DFT results

At the Meep, on r2SCAN level, Tm3Rh4Cd [R-3m] shows a contrast of the mask's dense lines of 94.9 % and a mask's difference in best focus between two pitches of 7.3 nm. According to phonons at Γ and the response to a field (r2SCAN+rVV10), beta-InSe [P63/mmc] has a static permittivity, as AMSET was given it of 9.5 and a polar phonon's effective energy of 26 meV. According to r2SCAN, quasi-harmonic to first order, Sc6Al2O [Fm-3m] has a mean linear thermal expansion at 300 K by r2SCAN of 11.0 10⁻⁶/K, a mean linear thermal expansion from 300 to 1000 K by r2SCAN of 12.0 10⁻⁶/K, a mean Grüneisen parameter at 300 K by r2SCAN of 1.35 and a thermal pressure coefficient at 300 K by r2SCAN of 2.72 MPa/K. According to r2SCAN+rVV10, KLi2P [Pmmn] has a volume of 21.4 Å³ per atom. According to PBEsol, from the optical spectrum, Sc3RhSi3 [Pnma] (wavelength: 555, thickness: 200) has a plasma energy of the free electrons of 1.74 eV. At the DFT-HSE06 level, AgCuHgGeTe4 [I-4] (remark: without spin-orbit coupling) shows a calculated band gap of 0.28 eV. According to r2SCAN+U, Na3MoO4 [Pmn21] has a density of 3.07 g/cm³ and an energy above competing phases of 60 meV/atom. At the HSEsol level, Sr2Cu2ZnO2S2 [I4/mmm] shows a magnetic moment of 0.00 μB per atom. According to r2SCAN+rVV10, Y3AlS6 [Cmc21] has a volume of 22.6 Å³ per atom. According to r2SCAN+U, ScCrTeO6 [P-31c] has a calculated band gap of 2.76 eV. According to r2SCAN+rVV10, Ga5As3Te3 [Cm] (temperature: 300) has a lattice thermal conductivity in its best direction at 300 K by the Boltzmann equation in r2SCAN of 8.80 W/(m K), a mean lattice thermal conductivity with one isotope of each element at 300 K by the Boltzmann equation in r2SCAN of 8.22 W/(m K), a share of the heat-carrying phonons' scattering that is by four-phonon collisions at 300 K by the Boltzmann equation in r2SCAN of 6.4 %, a free path beyond which half of the heat is carried at 300 K by the Boltzmann equation in r2SCAN of 120.9 nm, a lattice thermal conductivity along a at 300 K by the Boltzmann equation in r2SCAN of 8.09 W/(m K) and a lattice thermal conductivity along b at 300 K by the Boltzmann equation in r2SCAN of 7.31 W/(m K). At the DFT-r2SCAN level, Tm4B3C4(11-1) [P-1] shows a surface energy of 1.28 J/m².